At the PET-OMat-S (machine-learned potential) level, Li4NiN2 in Immm (remark: not the ground state) shows a bulk modulus of 48 GPa.